Computed values

## Li2Mg2GeO5 (P21)
PBEsol results
formation energy: -2.29 eV per atom

## Ba5P4 (Cmce)
r²SCAN+rVV10 results
formation energy: -1.29 eV per atom

## NaTaO2 (P63/mmc)
r²SCAN results
formation energy: -2.44 eV per atom

## Cr6NiPt (Pm-3)
r²SCAN results
formation energy: 0.01 eV per atom

## PbAc2MnO6 (P21/c)
HSE06 results
formation energy: -2.40 eV per atom

## Cm3BO6 (Cmc21)
r²SCAN+rVV10 results
formation energy: -3.33 eV per atom

## RbK3Se2 (P42/mcm)
HSE06 results
formation energy: -1.19 eV per atom

## sodium niobate (Pmc21)
PBE results
formation energy: -2.50 eV per atom
experiment: NaNbO3 (Pbcm): formation enthalpy = -2.7277 eV/atom (298 K)

## Co3O(HPO4)(PO4)(OH) (P1)
r²SCAN+U results
formation energy: -1.72 eV per atom

## (H3O)MgF3·6H2O (P31c)
r²SCAN+D3 results
formation energy: -1.42 eV per atom

## Ti4Fe5Co7 (P-43m)
r²SCAN results
formation energy: -0.29 eV per atom

## CrFeAs (F-43m)
r²SCAN results
formation energy: -0.04 eV per atom

## LiLuOF2 (P21/m)
r²SCAN results
formation energy: -3.71 eV per atom

## HoCu2Si2 (I4/mmm)
r²SCAN results
formation energy: -0.63 eV per atom

## CeScS2 (P-3m1)
PBE results
formation energy: -1.85 eV per atom

## Zr2NiSiP (P63/mmc)
r²SCAN results
formation energy: -1.17 eV per atom

## Mn2PN3 (Cc)
r²SCAN+rVV10 results
formation energy: -0.72 eV per atom

## RbSrBi (Pnma)
r²SCAN+rVV10 results
formation energy: -0.88 eV per atom

## Cu2(AsO4)F (C2/c)
r²SCAN results
formation energy: -1.20 eV per atom

## Ba2CaGa6 (P6/mmm)
r²SCAN results
formation energy: -0.57 eV per atom

## LiFe2F7 (I212121)
r²SCAN+U results
formation energy: -2.71 eV per atom

## Gd4Mg5Ag7 (P-43m)
PBE results
formation energy: -0.27 eV per atom

## Mn2BeAs2 (P42/nmc)
r²SCAN+rVV10 results
formation energy: -0.28 eV per atom

## Li2SrSnTe4 (I-42m)
r²SCAN+rVV10 results
formation energy: -1.00 eV per atom

## Ni3AlC (Pm-3m)
r²SCAN results
formation energy: -0.18 eV per atom

## Hf2RuIr (Fm-3m)
r²SCAN results
formation energy: -0.90 eV per atom

## Ba2Sb (I4/mmm)
PBE results
formation energy: -0.75 eV per atom

## CoGeS3 (P42/mcm)
r²SCAN results
formation energy: -0.42 eV per atom

## Te4I3Cl (P-1)
r²SCAN+D4 results
formation energy: -0.15 eV per atom

## NaLaNbMoO6 (P21)
r²SCAN results
formation energy: -2.80 eV per atom

## CsAuI2Cl (I4/mmm)
PBE results
formation energy: -0.86 eV per atom

## MnO2 (C2/m)
r²SCAN+U results
formation energy: -1.78 eV per atom
experiment: MnO2 (phase not stated): formation enthalpy = -520 kJ/mol (298 K)